DFT results

Zr₄CuAu₃AlGa₃ in R3m by MACE-MPA-0 (machine-learned potential) => formation energy -0.4 eV per atom
WNi₃Ru in Cm by PET-OMat-S (machine-learned potential) => formation energy 0.0 eV per atom
V₃GeO₈ in Immm by r²SCAN => formation energy -2.5 eV per atom
LaAuZn₂Si in Imm2 by WC (remark: doubtful: it includes the strain energy of another functional's geometry) => formation energy -0.5 eV per atom
HfZrAsP in P-6m2 by r²SCAN => formation energy -1.4 eV per atom
Sr3CaSn2O8 in Amm2 by WC (remark: doubtful: it includes the strain energy of another functional's geometry) => formation energy -2.5 eV per atom
Mn₅Fe₂Ni₃ in Cmmm by r²SCAN (remark: doubtful: this method may have relaxed the cell to another structure than the given one) => formation energy -0.1 eV per atom
MgMn₂O₈ in P-3m1, 2D form, 1-layer slab by r2SCAN+rVV10 => formation energy -1.5 eV per atom
Sc₂Cu₅NiGe in Cm by SevenNet-0 (machine-learned potential) => formation energy -0.3 eV per atom
ordered SnS₀.₅Se₁.₅ in R-3m by r2SCAN+rVV10 (remark: doubtful: it includes the strain energy of another functional's geometry) => formation energy -0.5 eV per atom
ZrSe₂Br₂ in P-1 by SCAN+rVV10 (remark: doubtful: it includes the strain energy of another functional's geometry) => formation energy -1.4 eV per atom
CoGa₂Al₆ in P-62m by r2SCAN+rVV10 => formation energy -0.1 eV per atom
Ti3Ru3Ir2PtSn3 in Imm2 by LDA (remark: doubtful: it includes the strain energy of another functional's geometry) => formation energy -0.6 eV per atom
CrPd₄ in I4/m by PBEsol (remark: not the ground state) => formation energy 0.0 eV per atom
TaCo₈ in I4/mmm by r2SCAN+rVV10 => formation energy 0.0 eV per atom
ordered Ge₀.₅Si₀.₅O₂ in I4₁md by WC => formation energy -2.2 eV per atom
Zr₃In₂Al in P4/mmm by PBEsol => formation energy -0.4 eV per atom
Ca6S2OCl6 in P-31m by rVV10 => formation energy -2.6 eV per atom
La₂Mn₂CGe₂ in C2/m by MACE-MPA-0 (machine-learned potential) => formation energy -0.6 eV per atom
CrBr₂ (chromium(II) bromide) in P4₂/mnm by PBEsol (remark: doubtful: it relaxed to a cell whose proportions differ from the given one's by over 8%) => formation energy -0.7 eV per atom; vs measured: CrBr2 (monoclinic, C2/m): formation enthalpy -302.1 kJ/mol (298 K)
Cd4STe3 in Pmn21 by SOGGA (remark: doubtful: it includes the strain energy of another functional's geometry) => formation energy -0.4 eV per atom
IrCo₂Ni in P-6m2 by PET-OMat-S (machine-learned potential) => formation energy 0.1 eV per atom
Sc₄Rh₂CuZn in R-3m by PBEsol => formation energy -0.6 eV per atom
Ba₃SrIn₄P₄ in I4mm by SCAN+rVV10 (remark: doubtful: it includes the strain energy of another functional's geometry) => formation energy -0.8 eV per atom